Calculated properties

| Crystal | System | Functional | Remark | Ground-state q_Bader(Ga) [e] | Bader charge of Ga with the core hole (hole charge included) [e] |
|---|---|---|---|---|---|
| bare GaAs(110) | surface Ga atom (bonded to 3 As, and to N of the adsorbate; 0.3 Å below the adsorbate-free surface's top heavy atom; one of 2 alike) beside intact adsorbed Hf(NMe2)4, coverage 0.74 per nm² | r2SCAN on r2SCAN+rVV10 geometries | - | 0.84 | 0.81 |
| bare GaN(10-10) surface | surface Ga atom (bonded to 3 N, and to O of the adsorbate; 0.1 Å below the adsorbate-free surface's top heavy atom) beside intact adsorbed hexafluoroacetylacetone (enol), surface concentration Γ = 1.01 nm⁻² | r2SCAN on r2SCAN+rVV10 geometries | at best metastable, as a reacted form is lower | 1.68 | 2.01 |
| bare (010) β-Ga2O3 | surface Ga atom (bonded to 4 O; 0.1 Å below the adsorbate-free surface's top heavy atom; one of 2 alike) beside reacted B2H6 (split into B2H5 (on O) and H (on Ga)), surface concentration Γ = 0.73 nm⁻² | r2SCAN on r2SCAN+rVV10 geometries | the surface is metastable, as it has a lower form; other products may be lower | 1.90 | 2.27 |